When B4N3As (#187) is calculated with LDA (remark: doubtful: it includes the strain energy of another functional's geometry), the E_f is 0.1 eV/atom.